DFT results

[HSE06 hybrid DFT] Ni2PdCo3(11-20) surface (P3m1), 3.8 Å thin film: maximum local spin moment = 2.323 μ_B
[r²SCAN+rVV10] V3Ba2O9 (P21) (remark: doubtful: differences from other cells or methods may come from unequal k-meshes, smearings or other settings): maximum local spin moment = 0.768 μ_B